DFT results

| Compound | Symmetry | System | Theory | Remark | Result |
|---|---|---|---|---|---|
| gaseous ReO | - | name: rhenium monoxide | ωB97M-V//ωB97X-D3(BJ) | the doublet is spin-contaminated, so the true gap may differ much; a ground state's spin is unsure; lacks the spin-orbit correction | doublet–quartet electronic energy gap (E<sub>D</sub> − E<sub>Q</sub>) 0.09 eV |
| α-gallium oxide | R-3c | silicon in an interstitial position, in the growth that favours it most, with chemical potentials relative to the elements of -2.39 eV for Si | r2SCAN with HSE06 band edges | a lower state may be missing; not checked against measurements | defect formation energy ΔH<sub>D</sub>,q (q = +2, E<sub>F</sub> = E<sub>V</sub>) -1.33 eV |
| the reaction COOH* → CO* + OH* on Rh(211) | - | - | harmonic transition-state theory on RPBE//rev-vdW-DF2 | - | log10(k<sub>f</sub>/s⁻¹) at 200 °C 9.0; log10(k<sub>f</sub>/s⁻¹) at 300 °C 9.8; log10(k<sub>f</sub>/s⁻¹) at 400 °C 10.4; log10 of the reverse rate constant in s⁻¹ at 300 °C, per site at unit coverages 0.6 |
| gas-phase reaction WF4 + H2 → WHF3 + HF | - | - | ωB97M(2)//PBE0-D3(BJ) | not checked against measurements | ΔrH(298 K) 122.0 kJ/mol |
| InGaZnO<sub>4</sub> (amorphous, low density, 5.53 g/cm³) | - | O atom (neighbours Ga at 1.85 Å (which has 4 O), Zn at 2.03 Å (3 O), In at 2.07 Å (5 O); 3.57 Å from the defect) at an O vacancy holding one H (charge +1; as H on metal; the missing O was bonded to 3 In and 1 Zn; nearest metals In at 1.8 Å, In at 2.5 Å, In at 2.8 Å, In at 2.9 Å and Zn at 3.0 Å) | r2SCAN | such values missed their lab check; a learned potential made the glass | electric quadrupole coupling constant C_Q of the O-17 nucleus 5.68 MHz; quadrupolar asymmetry parameter η<sub>Q</sub> 0.39 |
| aqueous cleavage of the Si-H bond of Si(SiH3)(PH2)(OH)-H (a cluster model of silicon with phosphorus) by HF | - | 3 further explicit waters, etchant at 1 mol/L, an alternative to the lowest path found, associative path | LC-ωPBE-D3(BJ)/SMD//B3LYP-D4 | this method missed its lab check; a structure keeps a stray imaginary mode | ΔG‡ at 25 °C (maximum rise in G from the reactants or any prior minimum) 73.2 kJ/mol |
| HfBr3 adsorbed on Si-terminated HfSi(210) (axes b < c < a) | - | - | r2SCAN+rVV10//rev-vdW-DF2 | the same calculation in rev-vdW-DF2 missed its lab check | adsorption energy, with more negative values meaning stronger binding -4.14 eV; energy of formation from Hf(s), HBr(g) and H<sub>2</sub>(g) -6.96 eV |
| surface reaction CHCHCCH<sub>2</sub>O* + O* ⟶ CCHCCH<sub>2</sub>O* + OH* on the Ru(10-11) slab | - | - | r2SCAN+rVV10//rev-vdW-DF2 | the same calculation in rev-vdW-DF2 missed its lab check | ΔE‡ from the separately adsorbed reactants 1.39 eV |
| H-terminated Si<sub>0.5</sub>Ge<sub>0.5</sub>(100)-(2×1) (one H per dimer atom) | - | reaction aniline → NHPh* + H* (by N-H scission, opening one of the surface's Si-Ge bonds), 1.22 nm² cell, gas at 10 Pa | transition-state theory on optB88-vdW//r2SCAN+rVV10 | r2SCAN+rVV10 missed its lab check on sticking probabilities; one random arrangement of the alloy; the product can fall back, so it assumes a further step that takes 1 s | log10(r<sub>net</sub> / s⁻¹) per site at 150 °C, competing reactions neglected -6.4; log10(r<sub>net</sub> / s⁻¹) per site at 250 °C, competing reactions neglected -7.6; log10(r<sub>net</sub> / s⁻¹) per site at 350 °C, competing reactions neglected -8.5; log10(r<sub>net</sub> / s⁻¹) per site at 450 °C, competing reactions neglected -9.1 |
| sapphire (alumina) | - | carbon in an interstitial position, net spin 0 μB at charge +2 and 1 μB at charge +1, in a metastable form at charge +2 | HISS + one-dimensional multiphonon theory with HSE06 coupling | the same atoms are lower as another defect; one charge is never the lowest (negative U); from an extrapolated curve; near or past the s-wave limit, so it only shows fast capture; such values missed their lab check badly, and real capture can be far faster | direct non-radiative multiphonon capture cross-section for electrons at 300 K, defect initially in charge state +2 1.9e-13 cm² |
| gas-phase reaction AlH2(NEt2) → AlH(NEt2) + H | - | - | a collision-limit estimate on ωB97M(2)//PBE0-D3(BJ) | not checked against measurements | common logarithm of an upper bound on the high-pressure-limit rate constant in s⁻¹ at 200 °C -22.9; common logarithm of an upper bound on the high-pressure-limit rate constant in s⁻¹ at 300 °C -15.9; common logarithm of an upper bound on the high-pressure-limit rate constant in s⁻¹ at 400 °C -11.0 |
| MoOF<sub>4</sub>* + BH<sub>2</sub>* → MoOF<sub>3</sub>* + BH<sub>2</sub>F* on Mo(110) | - | - | harmonic transition-state theory on RPBE//rev-vdW-DF2 | - | log10 of the forward reaction rate per site in s⁻¹ at unit coverages and 200 °C 4.4; log10 of the forward reaction rate per site in s⁻¹ at unit coverages and 300 °C 5.9; log10 of the forward reaction rate per site in s⁻¹ at unit coverages and 400 °C 6.9; log10 of the reverse rate constant in s⁻¹ at 300 °C, per site at unit coverages 0.8 |
| initially unpassivated, dimerized silicon (100) in the buckled p(2×2) structure, after taking up 6.8 HBr per nm² by adsorption | - | removal of one surface atom as SiBr2(g), 1.18 nm² cell | rev-vdW-DF2//r2SCAN+rVV10 | not checked against measurements; a rebuilt layer, which a real surface needn't reach; an upper bound | ΔE<sub>rem</sub> (minimum over sites found, any ligands supplied by the surface) 1.55 eV |
| Al6Re | Cmcm | (101) top surface, current in that plane and perpendicular to [010], single crystal with fully diffuse surfaces | r2SCAN + a Boltzmann size-effect model | not checked against measurements; its bulk resistivity comes from a calculation that missed its lab check | resistivity of a 5 nm wide square wire at 295 K 140 micro-ohm cm; resistivity of a 10 nm wide square wire at 295 K 98.7 micro-ohm cm; resistivity of a 20 nm wide square wire at 295 K 78.1 micro-ohm cm |
| single oxygen vacancy near the interface between (100)-oriented orthorhombic Hf<sub>0.5</sub>Zr<sub>0.5</sub>O<sub>2</sub> and the amorphous SiO<sub>2</sub> beneath it | - | 3.0 Å into the orthorhombic Hf0.5Zr0.5O2 from interface 1, at a site bonded to 2 Hf + 2 Zr | TASK | one site in one model; a nearby site is lower; a lower state of another sort isn't counted; the same calculation in HSE06 missed its lab check | ε(+2/+1) above the valence band of orthorhombic-phase Hf<sub>0.5</sub>Zr<sub>0.5</sub>O<sub>2</sub> 3.50 eV |
| gaseous RuCpMe(CO)2⁺ | - | doublet, cation of: dicarbonyl(cyclopentadienyl)(methyl)ruthenium | ωB97X-D3(BJ) | - | Hirshfeld atomic charge of Ru 0.44 e; Hirshfeld charge of the cyclopentadienyl ligand 0.34 e; total Hirshfeld charge of the methyl group -0.02 e; net Hirshfeld charge of each carbonyl (CO) ligand 0.12 e; net Hirshfeld spin population at the Ru site 0.64; Hirshfeld spin population ρ<sub>s</sub>(Cp) 0.17 |
| one O atom on free-standing pristine monolayer h-BN | - | where it lands | r2SCAN+rVV10 | - | total magnetic moment 0.00 Bohr magnetons |
| polar dissociation of an isolated CF<sub>2</sub>Br molecule to CF<sub>2</sub>⁺ and Br⁻ by electron impact | - | - | ωB97M-V//ωB97X-D3(BJ) | not checked against measurements | reaction threshold energy from thermochemistry at 0 K 9.43 eV |
| reaction [InF<sub>2</sub>(H<sub>2</sub>O)<sub>4</sub>]⁺(aq) ⇌ [InF<sub>2</sub>(OH)(H<sub>2</sub>O)<sub>3</sub>](aq) + H⁺(aq) | - | - | r2SCAN-D4/SMD//B3LYP-D4 with 12 explicit outer waters | the same calculation in ωB97M-V/SMD missed its lab check; the method's mean absolute error on like measurements is 2.6 log units | pKa value at 25 °C 5.5 |
| beta-silicon nitride | - | complex of carbon on the nitrogen site and carbon on the nitrogen site, charge -1, spin 1/2, on the N site with 3 Si at a mean 1.73 Å and the N site with 3 Si at a mean 1.73 Å, about C3h symmetry, nucleus: N with 3 Si at 1.70 to 1.74 Å, 2.89 Å from the atom with the most spin, mean of 3 alike | r2SCAN on HSE06 geometries | this charge is never the stable one; in a test radical the isotropic part was over 25% off the all-electron value | isotropic part of the nitrogen-14 hyperfine tensor -2.12 MHz; ¹⁴N dipolar HFCC A<sub>dip</sub> (A∥ = A<sub>iso</sub> + 2A_dip) 0.35 MHz |
| amorphous multicomponent oxide with In, Ga and Zn cations in a mole ratio of 10:1:1 | - | Zn atom (bonded to 4 O; to 5 O without the defect; 2.56 Å from the defect) at an O vacancy holding two H (charge +2; as one H on metal and a hydroxyl; the missing O was bonded to 3 In and 1 Zn; nearest metals In at 1.9 Å, In at 2.3 Å, Zn at 2.6 Å, In at 2.8 Å and In at 3.4 Å) | r2SCAN | such values missed their lab check; a learned potential made the glass | C_Q (e²qQ/h) of ⁶⁷Zn 38.1 MHz; quadrupolar asymmetry parameter η<sub>Q</sub> 0.13 |
| interstitial H in amorphous In-Ga-Zn oxide (In:Ga:Zn = 3:1:1) | - | 168-atom sample no. 1 | HISS | a learned potential made the glass; the activation energy is too high, to judge by measurements; the highest saddle's energy is only estimated | long-range migration enthalpy E<sub>m</sub> from the ground-state site, q = +1 1.40 eV |
| SiGe:Al (F-43m, N_Al = 8.7×10²⁰ cm⁻³, 3.7% of Ge sites) | - | ordered alloy, periodic array of neutral dopants, at the undoped r2SCAN lattice, no spin-orbit coupling | TASK on r2SCAN geometries | not checked against measurements | penetration of the Fermi level into the valence band of the impurity-free host with as many holes in a uniform negative background 0.364 eV |
| 4H-silicon carbide | - | complex of phosphorus on the silicon site and hydrogen in an interstitial position, 4H polytype, charge 0, Cs symmetry, local vibrational mode: the 4th highest of 5, mostly of atoms other than the defect's H and P, in a phonon gap | r2SCAN | - | fraction of the mode's kinetic energy on a C atom 1.84 Å from the defect's P atom (largest fraction among 3 such atoms) 0.44; fraction of the mode's kinetic energy on a C atom 1.84 Å from the defect's P atom (2nd largest fraction among 3 such atoms) 0.10; squared amplitude of the normalised mass-weighted eigenvector on a C atom 1.84 Å from the defect P, 3rd largest of 3 such values 0.05; kinetic energy distribution (KED) fraction for one silicon atom 1.87 Å from the defect's hydrogen 0.04; kinetic energy distribution (KED) fraction for one carbon atom 1.98 Å from the defect's phosphorus 0.04 |